{"formula": "Ru4 cluster adsorbed on the clean (-111) surface of monoclinic ZrO₂", "case": "unreacted with the surface", "xc": "PBEsol", "remark": "the same calculation in r2SCAN+rVV10 missed its lab check", "energy of the heaped or upright form less the flat-lying form [eV]": -0.11}
{"formula": "a 2-atom Ag cluster on monolayer WS2", "case": "unreacted with the surface", "xc": "HSE06+D3(BJ)//r²SCAN+rVV10", "remark": "the same calculation in r2SCAN+rVV10 missed its lab check", "energy of the heaped or upright form less the flat-lying form [eV]": 0.08}
{"formula": "a 6-atom W cluster on Mo(110)", "case": "unreacted with the surface", "xc": "PBEsol", "remark": "the same calculation in r2SCAN+rVV10 missed its lab check", "energy of the heaped or upright form less the flat-lying form [eV]": 2.04}
{"formula": "a 6-atom In cluster on Ru(0001)", "case": "unreacted with the surface", "xc": "r²SCAN+rVV10", "remark": "this method missed its lab check; a larger cell may hold a lower, longer shape; the heaped form may be barely stable, or a saddle", "energy of the heaped or upright form less the flat-lying form [eV]": 1.38}
{"formula": "4-atom titanium nucleus on α-cristobalite SiO₂(101) bearing 4.9 single (non-geminal) silanols per nm²", "case": "unreacted with the surface", "xc": "rev-vdW-DF2", "remark": "the same calculation in r2SCAN+rVV10 missed its lab check; may include a change of the surface itself; rests on an intact structure that is metastable against reacting with the surface; the flat form isn't level", "energy of the heaped or upright form less the flat-lying form [eV]": -0.53}
{"formula": "6-atom platinum nucleus on the surface of monolayer WSe₂", "case": "unreacted with the surface", "xc": "rev-vdW-DF2", "remark": "the same calculation in r2SCAN+rVV10 missed its lab check; the program warned about an electronic state", "energy of the heaped or upright form less the flat-lying form [eV]": -1.13}
{"formula": "Mo_3 cluster on TiN(111) with NH at 100% of the next-layer N sites", "case": "unreacted with the surface", "xc": "r²SCAN+rVV10", "remark": "this method missed its lab check; rests on an intact structure that is metastable against reacting with the surface; an idealized termination", "energy of the heaped or upright form less the flat-lying form [eV]": -0.95}
{"formula": "adsorbed indium cluster of 4 atoms on clean α-Al₂O₃(0001)", "case": "unreacted with the surface", "xc": "rev-vdW-DF2", "remark": "the same calculation in r2SCAN+rVV10 missed its lab check; the flat form isn't level", "energy of the heaped or upright form less the flat-lying form [eV]": 0.60}
{"formula": "Pt6 on S-deficient monolayer MoS₂ (freestanding, one S vacancy per 16 top S sites)", "case": "unreacted with the surface", "xc": "PBEsol", "remark": "the same calculation in r2SCAN+rVV10 missed its lab check; the flat form isn't level", "energy of the heaped or upright form less the flat-lying form [eV]": -2.01}
{"formula": "adsorbed tantalum cluster of 4 atoms on clean AlN(10-10)", "case": "unreacted with the surface", "xc": "r²SCAN+rVV10", "remark": "this method missed its lab check; the program warned about an electronic state; the flat form isn't level", "energy of the heaped or upright form less the flat-lying form [eV]": 1.09}
{"formula": "a 4-atom Ni cluster on monolayer h-BN", "case": "unreacted with the surface", "xc": "r²SCAN+rVV10", "remark": "this method missed its lab check", "energy of the heaped or upright form less the flat-lying form [eV]": -1.07}
{"formula": "a 3-atom Cu cluster on bare wurtzite ZnO(10-10)", "case": "unreacted with the surface", "xc": "rev-vdW-DF2", "remark": "the same calculation in r2SCAN+rVV10 missed its lab check", "energy of the heaped or upright form less the flat-lying form [eV]": 0.38}